Crystal, Space group, Functional, Result
MgNi2O3, C2/m, r2SCAN meta-GGA, ΔHf -1.78 eV per atom
Sr2Ag8ZnHg, "P-6m2, hexagonal", PET-OMat-S (machine-learned potential), Debye temperature from elastic constants 181.5 K